Task: estimate the HSE06 result for neutral V_Si (site 5 of 5) in TiCo₂NiSi₅ (titanium cobalt nickel silicide) (P3m1) (36-atom cell).
Answer: density of states N(E) averaged over approximately E_F ± 0.4 eV 0.255 states/eV per atom